When ZrMoTe4 (P-6m2) is calculated with r2SCAN+rVV10, the average DOS within approximately ±0.2 eV of the Fermi level is 0.210 states/eV per atom. When corundum-type indium sesquioxide is calculated with PBE+D2 (remark: doubtful: it includes the strain energy of another functional's geometry), the formation energy per atom is -1.53 eV per atom. Experimentally, it has a formation enthalpy of -925.92 kJ/mol (α, 298 K). We ran PBEsol on tetragonal InAlPSb (P-4m2) and found that its atomic volume is 27.0 Å³ per atom. When Mg3Ge2O7 (Cmc21) is calculated with MACE-MPA-0 (machine-learned potential), the compression modulus is 166 GPa. When cubic Ge5C3 (P-43m) is calculated with LDA (remark: without LO-TO splitting), the highest phonon wavenumber at q = 0 (without LO–TO splitting) is 616 cm^-1. When monoclinic GaAlO3 is calculated with PBEsol, the atomic volume is 10.1 Å³ per atom. When rhombohedral In4P2AsSb (R3m) is calculated with PBE, the atomic volume is 29.6 Å³ per atom. We ran PBEsol on orthorhombic HfGeSi (F222) and found that its formation energy per atom is -0.56 eV per atom. We ran r2SCAN on orthorhombic BaNiAl4O8 (Imm2) and found that its net spin moment is 0.14 Bohr magnetons per atom. When Zr3Ge3N8 (R3) (-2% biaxial strain in the (0001) plane) is calculated with r2SCAN (remark: doubtful), the CBM effective mass is 1.63 mₑ. When orthorhombic In2AlPAs2 (Imm2) ([010], [001] shear strain component = +4.5%) is calculated with GW (G₀W₀@PBE), the theoretical lowest direct bandgap is 1.142 eV. When cotunnite-type strontium dihydride is calculated with PBE (remark: without LO-TO splitting), the highest phonon wavenumber at q = 0 (without LO–TO splitting) is 1038 cm^-1.